DFT results

InTe, two-dimensional crystal, +1% biaxial strain in its plane
functional: DFT-PBE
energy relative to the unstrained cell: 1.085 meV/atom
mean in-plane stress, positive in tension: 0.496 N/m

In2AlP2As in P3m1, no. 156, -1.5% biaxial strain in the (0001) plane
functional: GFN1-xTB (tight binding)
energy relative to the unstrained cell: 4.092 meV/atom
mean in-plane stress, positive in tension: -1.820 GPa

hexagonal LaBr3 in P63/m, +2.4% biaxial strain in the (0001) plane, other dimensions held
functional: CHGNet 0.3.0 (machine-learned potential)
energy relative to the unstrained cell: 2.861 meV/atom
mean in-plane stress, positive in tension: 0.536 GPa

ordered GaSb0.5As0.5 in P-4m2, no. 115, +3% biaxial strain in the (100) plane
functional: MACE-MPA-0 (machine-learned potential)
energy relative to the unstrained cell: 15.47 meV/atom
mean in-plane stress, positive in tension: 2.987 GPa